Computed values

| Crystal | Case | Method | Remark | Adsorption energy before reaction (negative if bound) [eV] | Reaction energy (from the separated reactants to the separated products) [eV] | Reaction energy (from the separated reactants to the separated products, at the best site found) [eV] | Reaction energy (from the separated reactants to the adsorbed products, before desorption) [eV] | Desorption energy of the gaseous product [eV] |
|---|---|---|---|---|---|---|---|---|
| α-cristobalite SiO2(101) with 4.9 single silanols per nm² | reaction Ge-O-H* + LaCp3 → Ge-O-La(C5H5)2* + CpH (next cycle's ligand exchange; following O-H* + GeCl4 → O-GeCl3* + HCl and then O-GeCl3* + H2O → O-GeCl2(OH)* + HCl and then O-GeCl2(OH)* + H2O → O-GeCl(OH)2* + HCl and then O-GeCl(OH)2* + H2O → O-Ge(OH)3* + HCl; the grafted Ge is bonded to one O of the surface), 1.63 nm² cell | rev-vdW-DF2//r²SCAN+rVV10 | not checked against measurements | -1.30 | -0.44 | -0.88 | -1.13 | 0.70 |